## α-cristobalite SiO₂(101) surface with a coverage of 4.9 F/nm², etch step (*O)3SiF + HF(g) + H2O(g) → (*O)2SiF2 + *OH + H2O(g) (HF breaking the Si-O back bond, with H2O as the proton's relay), periodic slab with a lateral area of 1.63 nm²
RPBE//r2SCAN+rVV10 results
remark: not checked against measurements
co-adsorption energy of both molecules before reaction (negative if bound): -0.31 eV
reaction energy (from the separated reactants to the separated products): 0.67 eV
reaction energy (from the separated reactants to the separated products, at the best site found): -0.03 eV
reaction energy (from the separated reactants to the adsorbed products, before desorption): 0.41 eV

## amorphous HfO₂ with 6.7 F/nm², etch step *HfF5 + *O + HF(g) + H2O(g) → *HfF5-F + *O-H + H2O(g) (HF splitting its H-F bond over HfF5 and O, with H2O as the proton's relay), at a site where one Hf atom starts bonded to F at 1.89, F at 2.06, F at 2.09, F at 2.15, F at 2.16, O at 1.96 Å, 1.19 nm² cell
HSE06-D3(BJ)//r2SCAN+rVV10 results
remark: not checked against measurements; one patch of a glass that a learned potential made; one site of one small amorphous model; the surface is metastable, as it has a lower form
co-adsorption energy of both molecules before reaction (negative if bound): -1.84 eV
reaction energy (from the separated reactants to the separated products): -0.41 eV
reaction energy (from the separated reactants to the separated products, at the best site found): -0.72 eV
reaction energy (from the separated reactants to the adsorbed products, before desorption): -1.39 eV

## Si(100)-(2×1) passivated with one H per dimer atom (two per dimer), etch step (*Si)2(*SiH)SiH + HF(g) + NH3(g) → (*Si)2(*SiH)SiF + H2(g) + NH3(g) (HF replacing H, with NH3 as the proton's relay), lateral cell area of 1.18 nm²
HSE06-D3(BJ)//r2SCAN+rVV10 results
remark: not checked against measurements
co-adsorption energy of both molecules before reaction (negative if bound): -0.87 eV
reaction energy (from the separated reactants to the separated products): -0.85 eV
reaction energy (from the separated reactants to the adsorbed products, before desorption): -1.24 eV
desorption energy of both gaseous products: 0.40 eV

## β-Si₃N₄(0001) surface with 6.0 NH₂ groups and 6.0 NH groups per nm², etch step (*N)2(*NH)SiH + HF(g) + H2O(g) → (*N)2(*NH)SiF + H2(g) + H2O(g) (HF replacing H, with H2O as the proton's relay), periodic slab with a lateral area of 1.50 nm²
HSE06-D3(BJ)//r2SCAN+rVV10 with a CCSD(T) cluster correction results
remark: not checked against measurements
co-adsorption energy of both molecules before reaction (negative if bound): -1.16 eV
reaction energy (from the separated reactants to the separated products): -1.52 eV
reaction energy (from the separated reactants to the adsorbed products, before desorption): -1.99 eV
desorption energy of both gaseous products: 0.47 eV

## GaN(101̄0) with all top-layer Ga and N atoms singly terminated by OH and H, respectively, etch step *Ga + *NH + HCl(g) + H2O(g) → *Ga-Cl + *NH-H + H2O(g) (HCl splitting its H-Cl bond over Ga and NH, with H2O as the proton's relay), periodic slab with a lateral area of 0.99 nm²
HSE06-D3(BJ)//r2SCAN+rVV10 results
remark: not checked against measurements
co-adsorption energy of both molecules before reaction (negative if bound): -1.02 eV
reaction energy (from the separated reactants to the separated products): 0.88 eV
reaction energy (from the separated reactants to the adsorbed products, before desorption): 0.42 eV
desorption energy of the gaseous product: 0.45 eV

## (OH + H)/Si₀.₅Ge₀.₅(100) (one Si–OH and one Ge–H per dimer, alternate sides of the row), etch step (*Ge)(*GeH)(*Si)Si(OH) + HF(g) + HF(g) → (*Ge)(*GeH)SiF(OH) + *SiH + HF(g) (HF breaking the Si-Si back bond, with a second HF as the proton's relay), reacting Si initially bonded to O (1.66 Å), Si (2.36 Å), Ge (2.40 Å) and Ge (2.47 Å), breaking the 2.36 Å bond, cell area 1.22 nm²
rev-vdW-DF2//r2SCAN+rVV10 results
remark: not checked against measurements; one random arrangement of the alloy
co-adsorption energy of both molecules before reaction (negative if bound): -1.39 eV
reaction energy (from the separated reactants to the separated products): -0.82 eV
reaction energy (from the separated reactants to the separated products, at the best site found): -0.94 eV
reaction energy (from the separated reactants to the adsorbed products, before desorption): -1.27 eV